First-principles data

Q: What does SevenNet-0 (machine-learned potential) give for Ta4Se3S5 (Cm) (remark: doubtful: it includes the strain energy of another functional's geometry)?
A: The alloy formation enthalpy from the R-3m parent compounds TaSe2 and TaS2 is 3.660 meV/atom.

Q: What does SevenNet-0 (machine-learned potential) give for Ta4SeS7 (R3m) (remark: doubtful: it includes the strain energy of another functional's geometry)?
A: The alloy formation enthalpy from the R-3m parent compounds TaSe2 and TaS2 is 1.191 meV/atom.